When Co5 P2 Y2 [P4/mmm] is calculated with HSE06 hybrid DFT (remark: doubtful: it includes the strain energy of another functional's geometry), the formation energy is -0.46 eV per atom.

When Co1 Ga1 Ru1 Ta1 [P-42m] is calculated with HSE06 hybrid DFT (remark: doubtful: it includes the strain energy of another functional's geometry), the formation energy is -0.58 eV per atom.

We ran GGA-PBEsol on Au3 In4 Ni5 [P3m1] and found that its formation energy is -0.05 eV per atom.

We ran RPA@r2SCAN on Al2 B2 Mn2 Ni1 [Cmmm] (remark: doubtful: it includes the strain energy of another functional's geometry) and found that its formation energy is -0.48 eV per atom.

When C4 Mo1 Ti3 [R-3m] is calculated with vdW-DF-cx (remark: doubtful: it includes the strain energy of another functional's geometry), the formation energy is -0.77 eV per atom.

We ran HSE06 hybrid DFT on Cd3 S3 Sn1 Te1 [Amm2] (remark: doubtful: it includes the strain energy of another functional's geometry) and found that its formation energy is -0.44 eV per atom.

When tarbuttite (HZn2PO5) is calculated with PBEsol+D3 (remark: doubtful: it includes the strain energy of another functional's geometry), the formation energy is -1.80 eV per atom.

We ran GGA-PBEsol on Ga1 K1 O1 Te1 [Pmm2] and found that its formation energy is -1.05 eV per atom.

When Cu1 H4 Sr1 [I4/mcm] is calculated with r2SCAN meta-GGA, the formation energy is -0.10 eV per atom.

We ran HSE06 hybrid DFT on Sb4 Se7 Si1 [P-3m1] (remark: doubtful: it includes the strain energy of another functional's geometry) and found that its formation energy is -0.17 eV per atom.

When Fe1 Pb2 Se1 Te2 [C2/m] is calculated with MACE-MPA-0 (machine-learned potential), the formation energy is -0.17 eV per atom.

When S4 Ta1 Y1 [P2/m] is calculated with r2SCAN+D3(BJ), the formation energy is -1.64 eV per atom.

When LaV2Si2C [P4/mmm] is calculated with r2SCAN+rVV10 (remark: doubtful: it includes the strain energy of another functional's geometry), the formation energy is -0.68 eV per atom.

We ran HSE06 hybrid DFT on Cs1 F6 Sn1 Tl1 [P312] and found that its formation energy is -2.59 eV per atom.

When Au8 Tl1 Zn2 [C2/m] is calculated with PET-MAD-S 1.6 (machine-learned potential) (remark: doubtful: it relaxed to a cell whose proportions differ from the given one's by over 8%), the formation energy is -0.07 eV per atom.

When half-Heusler ZrPdPb [F-43m] is calculated with MACE-MPA-0 (machine-learned potential), the formation energy is -0.48 eV per atom.